Computed values

Q: What does r2SCAN give for Ni2PdPt2 (C2/m)?
A: The density of states at the Fermi level is 0.89 per eV per atom.

Task: estimate the r²SCAN+rVV10 result for In₂Se (indium(I) selenide) (Cmcm, no. 63).
Answer: ε′(633 nm) 4.3 and optical dielectric constant (imaginary part, 633 nm) 24

Q: What does r2SCAN give for Zr2Ti4Ga3N3 (C2/c)?
A: The average Bader volume of Zr is 14.7 Å^3, the average Bader volume of Ti is 9.6 Å^3, the average Bader volume of Ga is 20.4 Å^3 and the average Bader volume of N is 11.6 Å^3.

Q: What does r2SCAN give for Ti₂GaSb₃ (P4̄m2, no. 115)?
A: The mean atomic volume is 20.3 Å3/atom.

Q: What does r²SCAN with spin–orbit coupling give for Ba₅H(BO₃)₃ (C222₁, no. 20)?
A: The spin splitting ΔE_VB is 0.00 meV and the SOC-induced conduction-band spin splitting is 12 meV.

Task: estimate the r²SCAN with spin–orbit coupling result for Cs4AuICl2 (I4/mmm).
Answer: spin splitting ΔE_VB 0.00 meV, spin-splitting parameter α of the valence band 0.00 eV Å, SOC-induced conduction-band spin splitting 0.00 meV and spin-splitting coefficient α_CB 0.00 eV Å

Task: estimate the r²SCAN with spin–orbit coupling result for Ca₂B₂O₅ (calcium pyroborate) (P2₁/c, no. 14).
Answer: spin splitting ΔE_VB 0.00 meV, spin-splitting parameter α of the valence band 0.00 eV Å, SOC-induced conduction-band spin splitting 0.00 meV and spin-splitting coefficient α_CB 0.00 eV Å

Q: What does r2SCAN give for CaLaIrGe₂ (C2/m, no. 12)?
A: The average Bader volume of Ca is 14.8 Å^3, the average Bader volume of La is 22.2 Å^3, the average Bader volume of Ir is 27.9 Å^3 and the average Bader volume of Ge is 26.2 Å^3.

Q: What does r2SCAN give for Zr₂WPt (P4/mmm, no. 123)?
A: The ρ × λ (worst axis) is 19.6 ×10⁻¹⁶ Ω m².

Q: What does r2SCAN give for PtAg₃Zn₄ (P4/mmm, no. 123)?
A: The enthalpy of formation is -0.18 eV/atom.

Task: estimate the r2SCAN result for Ru₂Ga₁₃ (P1̄, no. 2).
Answer: Ru 4d electron count per atom (filled states) 7.5, DOS-weighted average of E − E_F over occupied Ru 4d states -2.73 eV, Ga 4s electron count per atom (filled states) 1.0, DOS-weighted average of E − E_F over occupied Ga 4s states -6.47 eV, Ga 4p electron count per atom (filled states) 1.9 and DOS-weighted average of E − E_F over occupied Ga 4p states -4.35 eV

Task: estimate the r2SCAN result for Ta6Al7 (R-3m).
Answer: C11 322 GPa, C12 100 GPa, C13 92.1 GPa, C33 324 GPa, C44 90.3 GPa and C14 -8.5 GPa

Q: What does r2SCAN give for TiAgIn₂ (P4/mmm, no. 123)?
A: The orbital-resolved DOS at E_F for Ti 3d (eV⁻¹ per Ti atom) is 0.85, the orbital-resolved DOS at E_F for Ag 4d (eV⁻¹ per Ag atom) is 0.041, the orbital-resolved DOS at E_F for In 5s (eV⁻¹ per In atom) is 0.017 and the orbital-resolved DOS at E_F for In 5p (eV⁻¹ per In atom) is 0.16.

Q: What does r²SCAN+U give for Rb₂NpF₇ (C2/c, no. 15)?
A: The local magnetic moment on Np is 1.79 μB.

Q: What does r2SCAN give for EuNpN₃ (Imma, no. 74)?
A: The imaginary part of the dielectric constant due to interband transitions at 3 eV is 8.2 and the imaginary part of the dielectric constant due to interband transitions at 5 eV is 10.

Q: What does HSE06 give for Cs₂NaRhI₆ (Fm3̄m, no. 225)?
A: The computed E_g is 1.42 eV.

Task: estimate the r²SCAN+rVV10 result for C₁₅H₁₉BBr₂Fe (P1̄, no. 2).
Answer: convex hull distance ΔE_hull 105 meV per atom, crystal binding energy relative to isolated atoms 4.70 eV/atom and density ρ 1.91 g cm⁻³

Q: What does r2SCAN give for Hf3P (P42/n)?
A: The Hf–P nearest-neighbor distance is 2.66 angstrom.

Q: What does r²SCAN shifted to the HSE06 gap give for YGeS3 (P21/c)?
A: The lowest photon energy with direct absorption coefficient α_dir ≥ 1 μm⁻¹ is 3.02 eV, the computed absorption onset energy minus bandgap is 0.22 eV, the lowest photon energy with direct absorption coefficient α_dir ≥ 10 μm⁻¹ is 3.51 eV, the direct contribution to the absorption coefficient at 589 nm is 0.00 per μm and the ideal solar cell efficiency η (thickness L = 0.5 μm, direct absorption) is 4.1 %.

Q: What does r2SCAN give for BiCuSCl2 (Cmcm)?
A: The magnitude of e²qQ/h at the Cu site is 35.4 MHz, the position of the highest-frequency peak in the copper NQR spectrum is 17.7 MHz, the sulfur electric field gradient (V_zz) is -6.32 ×10²¹ V/m², the S-site field-gradient asymmetry parameter is 0.38, the magnitude of e²qQ/h at the S site is 10.6 MHz and the position of the highest-frequency peak in the sulfur NQR spectrum is 5.43 MHz.

Q: What does r2SCAN give for CeGa (Cmcm, no. 63)?
A: The 450 nm reflectance is 45 %, the 550 nm reflectance is 53 %, the 633 nm reflectance is 55 % and the 650 nm reflectance is 55 %.

Task: estimate the r²SCAN+U result for CuNiP₂O₇ (P1̄, no. 2).
Answer: m_h* (10° from a) 18 mₑ, m_h* (18° from b) 23 mₑ and hole effective mass at 15° from the c* axis 44 mₑ

Task: estimate the r²SCAN+rVV10 result for BaBi₅ (Immm, no. 71).
Answer: bare Drude plasma energy 5.42 eV, minimum unscreened plasma energy over polarizations 4.37 eV, lowest-energy plasmon 11.72 eV, LSPR quality factor −ε′/ε″ (λ = 633 nm) 0.65, solar absorptivity of the opaque material 28 % and visible light transmittance of a 10 nm film 24 %

Q: What does r²SCAN+rVV10 give for C₂₆H₁₆N₂S₂ (P1̄, no. 2)?
A: The magnitude of e²qQ/h at the S site is 28.6 MHz and the position of the highest-frequency peak in the sulfur NQR spectrum is 15.4 MHz.